Task: estimate the DFT (PBEsol) result for Ruddlesden-Popper Ba2SnO4 in I4/mmm (remark: doubtful: it includes the strain energy of another functional's geometry).
Answer: formation energy from the elements -2.45 eV per atom

Task: estimate the DFT (PBEsol) result for MgZnSi2Sb4 in I-4 (remark: doubtful).
Answer: CBM effective mass 0.15 m_e

Q: What does DFT (PBE) give for an atomically thin sheet of VSe2 (on the lattice of NbSe2)?
A: The net magnetization is 0.33 μB/atom.

Q: What does revPBE give for Cu2ScAlO4 in P-3m1?
A: The average volume per atom is 11.9 Å³/atom.

Q: What does PET-OMat-S (machine-learned potential) give for MoRuSe2Te2 in P2/m?
A: The formation energy from the elements is -0.21 eV per atom.

Task: estimate the Stillinger-Weber (force field) result for ordered ZnS0.2Te0.8 in R3m (remark: without LO-TO splitting).
Answer: maximum zone-center phonon frequency (no LO-TO splitting) 399 cm-1

Task: estimate the GFN1-xTB (tight binding) result for PbRu3O8 in Cmmm (-1.5% biaxial strain in the (001) plane).
Answer: E_strain 1.364 meV per atom and average in-plane normal stress (+ tensile, − compressive) -2.147 GPa

Q: What does mBJ give for InSc2BN4 in P3m1?
A: The calculated min. direct gap is 1.701 eV.

Q: What does DFT (PBEsol) give for Na5InSe2S2 in P21 (+1% uniaxial strain along [001])?
A: The calculated energy band gap is 1.68 eV.

Q: What does DFT (PBEsol) give for NaFeSn2O6 in C2/c (spins ferromagnetic)?
A: The maximum spin magnetic moment on a single atom is 3.978 μB.

Task: estimate the DFT (PBEsol) result for ScAlSe3 in P63/mmc.
Answer: density ρ 4.393 g cm⁻³, avg. NN distance rNN 2.541 Å, lattice parameter along the a axis 4.122 Å, c-axis length 15.87 Å and mean bond length between the Sc site and its 6 nearest neighbours 2.745 Å

Q: What does optB88-vdW give for ordered Ge0.5Si0.5C in R3m (+0.5% biaxial strain in the (11-20) plane)?
A: The E_strain is 0.836 meV per atom and the average in-plane normal stress (+ tensile, − compressive) is 2.352 GPa.